{"formula": "Y3Pd2Ga", "sg": "#123", "xc": "r2SCAN", "cell volume per atom [Å3/atom]": 21.9}
{"formula": "MgScIrPt", "sg": "#99", "xc": "r2SCAN", "a-axis lattice constant [Å]": 3.237, "c lattice constant [Å]": 6.136, "crystal density [g/cm^3]": 11.79, "avg. NN distance r_NN [Å]": 2.740}
{"formula": "ZrNiAl", "sg": "#194", "xc": "rev-vdW-DF2", "DOS within ~0.2 eV of E_F [states/eV per atom]": 0.541}
{"formula": "NbMn4Al", "sg": "#216", "xc": "r2SCAN", "remark": "without LO-TO splitting", "highest phonon wavenumber at q = 0 (without LO–TO splitting) [cm^-1]": 414}
{"formula": "ordered Sr2SeBr0.5Cl1.5", "sg": "#8", "xc": "PET-MAD-S 1.6 (machine-learned potential)", "cell volume per atom [Å3/atom]": 31.9}
{"formula": "ordered Mg0.25Zn0.25Cd0.5Te0.5Se0.5", "sg": "#8", "xc": "r2SCAN", "electron band mass [m_0]": 0.13}
{"formula": "Ti3CoPt2Ge3", "sg": "#155", "xc": "HSE06", "S-wave velocity of the polycrystalline material [km s⁻¹]": 2.901, "Debye temperature from elastic wave velocities [K]": 395.7}
{"formula": "TiTaAl2", "sg": "#47", "xc": "PET-OMAD-S (machine-learned potential)", "bulk modulus [GPa]": 128}
{"formula": "K2AlH5", "sg": "#123", "xc": "r2SCAN", "cell volume per atom [Å3/atom]": 15.4}
{"formula": "ordered Cd0.125Mg0.875O", "sg": "#156", "xc": "PBEsol", "calculated bandgap energy [eV]": 2.46}
{"formula": "CaAu3Si", "sg": "#107", "xc": "r2SCAN", "c-axis resistivity scaling figure of merit (ρ_0λ) [10⁻¹⁶ Ω m²]": 13.40}
{"formula": "Ti4SiC2As", "sg": "P-6m2", "xc": "PET-OMat-S (machine-learned potential)", "remark": "without LO-TO splitting", "highest phonon wavenumber at q = 0 (without LO–TO splitting) [cm^-1]": 606}